DFT results

At the LAK level, triclinic Ta4As5P3 (P1) shows a calculated band gap of 0.0 eV.
At the HSE06 level, tetragonal Ba2RuRhGe2 (P-4m2) (uniaxially strained by -0.5% along [100]) shows a calculated band gap of 0.0 eV.
According to HSE06, trigonal Ga3Al3N2As4 (P3m1) (constrained to the In3Al3N2As4 lattice) has a calculated band gap of 0.0 eV.
At the PBEsol level, orthorhombic BaCaBeSb2 (Cmc21) (at 0.5 gigapascals) (remark: doubtful: the gap is so narrow that the bands may be crossed or inverted) shows a calculated band gap of 0.0 eV.
At the AM05 level, rhombohedral HgIn4Sb4S (R3m) shows a calculated band gap of 0.0 eV.
According to HISS+SOC, tetragonal Cs2PbCl3I (I4mm) has a calculated band gap of 2.6 eV.
At the PBE0-1/3 level, orthorhombic AgRhGeS4 (Imma) shows a calculated band gap of 2.6 eV.
At the LDA level, orthorhombic GaS (Fmm2) shows a calculated band gap of 1.4 eV. Measurements on GaS (hexagonal, P63/mmc) find a band gap of 2.59 eV (indirect).
At the r2SCAN level, orthorhombic In4PAsSb2 (Pmm2) (+1% biaxial strain in (001), no Poisson relaxation) shows a calculated band gap of 0.0 eV.
At the N12 level, orthorhombic Pd3Ag (Cmmm) shows a calculated band gap of 0.0 eV.
According to r2SCAN, RbRhTe2 (R-3m) (on the lattice of KRhTe2) has a calculated band gap of 0.8 eV.
According to GW (G0W0 from r2SCAN), CsKRb2Mg4P4 (I4mm) (-1% biaxial strain in the (100) plane) has a calculated band gap of 2.8 eV.
According to HSE06, n = 2 Ruddlesden–Popper Sr3Ti2O7 (-0.8% (001) biaxial strain) has a calculated band gap of 3.5 eV. When unstrained Sr3Ti2O7 (layered perovskite, I4/mmm) is measured, the band gap is 3.2 eV.
At the HSE06 level, triclinic InGa2NPAs (P1) shows a calculated band gap of 0.0 eV.
According to HSE06, tetragonal Ca6HfSe7S (I4mm) has a calculated band gap of 2.8 eV.
At the PBEsol level, L10 PtPd (P4/mmm) (on the lattice of MnPd) shows a calculated band gap of 0.0 eV.